First-principles data

LAK on r²SCAN geometries run on amorphous In-Ga-Zn oxide (In:Ga:Zn = 2:3:1), O atom (bonded to 3 In and 1 Ga; to 2 In and 1 Ga without the defect; 2.48 Å from the defect) at an O vacancy holding one H (charge -1; as H on metal; the missing O was bonded to 1 In, 2 Ga and 1 Zn; nearest metals Ga at 1.6 Å, Ga at 1.8 Å, Zn at 2.5 Å, In at 2.8 Å and Ga at 3.3 Å) (remark: such values missed their lab check; a learned potential made the glass; metals trap two of the electrons, and in HSE06 such forms are almost never as stable as charge +1) finished: ¹⁷O C_Q = 3.14 MHz
r²SCAN run on amorphous In-Ga-Zn oxide (In:Ga:Zn = 3:2:1), O atom (bonded to 2 Ga and 1 Zn at 1.86 to 1.93 Å), defect-free, quenched sample 7 (remark: such values missed their lab check; a learned potential made the glass) finished: ¹⁷O C_Q = 4.95 MHz, EFG asymmetry parameter η = 0.65